Simulation summary

Calculations on an S atom (in a molecule with no bond to the surface; bonded to H and C; accepting an H bond from O, donating an H bond to O) of intact adsorbed HexSH on Si(100)-2×1 surface saturated with H–Si–Si–OH dimers, all oriented the same way within a row (coverage 0.85 per nm²) with PBEsol ΔSCF on r²SCAN+rVV10 geometries (remark: its lab check passed, but had no case like this; the surface is metastable, as it has a lower form) yield a S 2p3/2 core-level binding energy (CLBE, from the surface's pre-adsorption vacuum level, aligned to one measured peak) of 167.90 eV.
Calculations on a Be substitutional on Al in α-Al₂O₃ (charge 0, spin 1/2, about C1 symmetry, nucleus: Al with 6 O at 1.86 to 2.00 Å, 2.0 Å from the atom with the most spin) with HSE yield a ²⁷Al quadrupolar coupling constant of 4.07 MHz, a quadrupolar asymmetry parameter η_Q of 0.56, an atomic spin population (Voronoi partitioning) of -0.005 electrons, a PAW-sphere s spin population of the atom of -0.001 electrons, a p contribution to the site's PAW-sphere spin magnetisation of -0.003 electrons and a N_d↑ − N_d↓ in the atom's PAW sphere of -0.002 electrons.
With TASK, we obtain for interstitial-type In defect near the boundary of non-crystalline Al₂O₃ on non-crystalline InGaZn₄O₇ (4.6 Å into the amorphous Al2O3 from interface 1, bonded to 5 O at charge +3, bonded to 1 Al + 3 O at charge +1) (remark: one site in one model; one charge is only metastable; includes a wider rearrangement of the stack; not converged with the cell's size; the same calculation in HSE06 missed its lab check) a defect level (+3/+2) above E_V of a-InGaZn₄O₇ of 2.29 eV.
With DD-r²SCAN, we obtain for a Si substitutional on Ga paired with an In-site vacancy in ZnGaInO₄ [P2/m] (with its cations ordered, on the In site with 6 O neighbours at a mean 2.19 Å, net spin 2 μB at charge +2 and 1 μB at charge +1) (remark: the same atoms are lower as another defect) an offset ΔQ of the potential energy curve minima for charge states +2 and +1 of 3.09 amu^½ Å and a maximum ionic displacement between the +2 and +1 charge states of 0.20 Å.
With DD-PBE0 + transition-state theory with r²SCAN prefactors, we obtain for an O vacancy holding two H in amorphous In-Ga oxide (In:Ga = 1:2) (mean over sites) (remark: a learned potential made the glass; not checked against measurements; only 4 of 8 sites gave a value; a larger cell would probably lower r2SCAN's barrier at some sites) a log10 of the lowest-barrier reaction rate (per second) from two H on metals to H₂ at 100 °C in charge state 0 of -8.5, a log10 of the lowest-barrier reaction rate (per second) from two H on metals to H₂ at 250 °C in charge state 0 of -2.2 and a log10 of the lowest-barrier reaction rate (per second) from two H on metals to H₂ at 400 °C in charge state 0 of 1.4.
Calculations on a free-standing (001) film of 6 cation layers cut from antipolar orthorhombic (Pbca) ZrO2 (indexed on a 10.1 × 5.3 × 5.1 Å cell, bare, doped with 2 Al for Zr and 1 O vacancy per 53 Å² cell, dopants in the outermost cation layer) with r²SCAN+rVV10 (remark: not checked against measurements; the k-mesh can miss a band edge) yield an ionization energy of the surface near the dopants of 6.71 eV, an ionization energy I of the face farther from the dopants of 6.73 eV, a depth of the conduction band minimum below the vacuum level of the face near the dopants of 3.08 eV, an electron affinity of the far surface of 3.10 eV and a calculated band gap (counting any surface states) of 3.63 eV.
With LC-ωPBE-D3(BJ)/SMD//B3LYP-D4, we obtain for OH⁻-induced splitting of MoO₂(OH)-OMoO₂OH (MoO₃ model cluster) at its Mo–O bond under aqueous conditions (2 further explicit waters, etchant at 1 mol/L, hydrolysis) (remark: this method missed its lab check; includes the metal's uptake of water; the metal may hold too few waters; forms with a further bridge, which can be much lower, were left out) a reactant-complex free energy at 25 °C, referenced to the free reactants of -98.3 kJ mol⁻¹, a ΔG(separated reactants → TS) at 25 °C for Mo–O rupture of -69.6 kJ mol⁻¹ and a Gibbs free energy change from the separated reactants to the product complex at 25 °C of -83.2 kJ mol⁻¹.
Calculations on Ca on In's site in bixbyite In2O3 [Ia-3] (on the In site with 6 O neighbours at a mean 2.18 Å, net spin 2 μB at charge +1 and 1 μB at charge 0) with HISS (remark: the same atoms are lower as another defect) yield an offset ΔQ of the potential energy curve minima for charge states +1 and 0 of 3.56 amu^½ Å and a maximum ionic displacement between the +1 and 0 charge states of 0.29 Å.